{"formula": "F/Ir(100) with 20.4 F atoms nm⁻² adsorbed on the originally clean surface", "case": "1.18 nm² supercell", "xc": "r2SCAN+rVV10", "remark": "a rebuilt layer, which a real surface needn't reach; from a provisional projection", "initial-state average ICOHP of the back bonds to Ir left unbroken, for surface Ir that gains 2 added F neighbours [eV]": -1.61, "final-state average ICOHP of the unbroken back bonds to Ir of surface Ir atoms having 2 added F neighbours [eV]": -1.50}